LDA gives an ordered W₀.₅Mo₀.₅(100) slab (Cmmm, No. 65) (slab thickness = 9.4 Å) a density of states within about 0.2 eV of the Fermi level of 0.979 states/eV per atom.
optB88-vdW gives a CoNiSi₄(100) slab (C2/m, No. 12) (slab thickness = 6.2 Å) (remark: doubtful) a density of states within about 0.2 eV of the Fermi level of 0.233 states/eV per atom.
rev-vdW-DF2 predicts that a two-dimensional structure of ordered Sb₂Se₁.₅Te₁.₅ (P2/m, No. 10) (2 layers thick) has an electron affinity of 4.9 eV.
PBE+D3(BJ) gives a Rb₅H₄Cl(001) slab (I4/mmm, No. 139) (slab thickness = 9.3 Å) (remark: doubtful: it includes the strain energy of another functional's geometry) a surface energy of 0.2 J/m2.
PBE+D3(BJ) predicts that AuInSe₂ (R3m, No. 160) has a density of states within about 0.2 eV of the Fermi level of 0.215 states/eV per atom and a mean Fermi velocity of 3.480 10⁵ m/s.
MACE-MPA-0 (machine-learned potential) gives a tetragonal LaC₂(100) slab (slab thickness = 9.7 Å) a surface energy of 1.1 J/m2.
LDA gives ordered AlAs₀.₂₅P₀.₇₅ (Pm, No. 6) a computed band gap of 0.4 eV.
LDA predicts that a two-dimensional structure of vulcanite (CuTe) (2 layers thick) has a work function of 4.6 eV.
r2SCAN gives Sn substituting for As in InAlAs2 (P-3m1) (12.5% Sn) a density of states within about 0.4 eV of the Fermi level of 0.317 states/eV per atom.
PBE gives a tellurium-on-sulfur substitution (next to 3 Cd and 3 Zn) in MgCdZnS₃ (P3m1, No. 156) (substitution level 1/12) (remark: doubtful: it includes the strain energy of another functional's geometry) a substitution energy of 1.2 eV.
r2SCAN predicts that Nb substituting for Hf in HfTiZr2O8 (I-42m) (1 in 5) (remark: doubtful) has a substitution energy of 3.4 eV.
vdW-DF-cx predicts that a bismuth-on-zirconium substitution in Ba₂ZrSnO₆ (P4/mmm, No. 123) (substitution level 1/4) (remark: doubtful: it includes the strain energy of another functional's geometry) has a substitution energy of 9.0 eV.
r2SCAN predicts that a Cd₃Se₂S(010) slab (Cmc2₁, No. 36) (slab thickness = 3.7 Å) has an ionization energy of 5.9 eV.
vdW-DF-cx predicts that a neutral selenium monovacancy in GeSSe (P3̄m1, No. 164) (relative to the pure elements, supercell of 54 atoms) (remark: doubtful: it includes the strain energy of another functional's geometry) has a formation energy of 0.5 eV.
r2SCAN+rVV10 gives Mg₂ZnCd₃SSe₅ (P3m1, No. 156) a computed band gap of 1.4 eV.
PBEsol gives a bismuth-on-germanium substitution in ordered Ge₀.₅Si₀.₅O₂ (Cmmm, No. 65) (substitution level 1/4) (remark: doubtful) a net spin moment of the cell of 0.373 μB and a largest spin moment on one atom of 0.095 μB.
r2SCAN+D3(BJ)-ATM predicts that a neutral Rh vacancy in B2 ScRh (Pm-3m) (32-atom cell) has a largest spin moment on one atom of 0.057 μB.
PBEsol gives ordered Mg₀.₅Cd₀.₅Se₀.₂₅S₀.₇₅ (Cm, No. 8) a mean distance from S to its 4 nearest neighbours of 2.498 Å and a mean distance from Se to its 4 nearest neighbours of 2.567 Å.
PBEsol gives the (100) surface of In2AlP3 (I-4m2) (6.1 Å film) an ionization energy of 5.3 eV.
PBE gives La₂YNbO₇ (Ama2, No. 40) (remark: doubtful: the cell and its end members may not have kept one structure) an energy of mixing from La3NbO7 and Y3NbO7 in the Cmcm structure of -13.23 meV/atom.
HSE06@PBE gives the (010) surface of baddeleyite-type NbNO (P21/c) (5.0 Å film) an electron affinity of 1.9 eV.
LDA gives a TiMoPt₂Ni₂(010) slab (Cm, No. 8) (slab thickness = 5.5 Å) a work function of 4.4 eV.
r2SCAN+D3(BJ) gives Ga4TeSeS2 (Cm) a hole mass (harmonic mean over directions) of 0.423 m_e.
r2SCAN predicts that a Pt₂Si₃(0001) slab (P6₃/mmc, No. 194) (slab thickness = 18.2 Å) has a density of states within about 0.2 eV of the Fermi level of 0.283 states/eV per atom.
r2SCAN gives ordered PbHf₀.₂₅Zr₀.₂₅Ti₀.₅O₃ (I4mm, No. 107) (remark: doubtful) a mean electron effective mass of 0.91 m_e.
PBE0@PBE gives an InAlO₃(100) slab (C2/m, No. 12) (slab thickness = 18.9 Å) a computed band gap of 4.9 eV.
PBEsol gives ordered Sn₁.₅Ge₀.₅HfN₄ (Pm, No. 6) a volume of 16 Å³/atom.
HSE06 gives a sheet of ZrSnS4 (P2/m) (1 layer) an ionization energy of 7.2 eV.
PBE predicts that a Ta₂O₅(010) slab (Pmmn, No. 59) (slab thickness = 6.6 Å) has an electron affinity of 3.7 eV. When Ta2O5 (phase not stated) is measured, the electron affinity is 3.3 eV.
PBEsol predicts that a MnAs(100) slab (Pnma, No. 62) (slab thickness = 5.4 Å) has a work function of 4.7 eV.
r2SCAN gives ordered LiMg₀.₅Cd₀.₅Ag₂ (R3̄m, No. 166) a density of states within about 0.4 eV of the Fermi level of 0.298 states/eV per atom.
HSEsol gives a neutral lithium monovacancy (next to 8 Li) in Li₃As (Fm3̄m, No. 225) (periodic cell with 64 atoms) a computed widest gap near the Fermi level of 1.480 eV, a computed gap between filled and empty levels of 0.000 eV and a largest spin moment on one atom of 0.036 μB.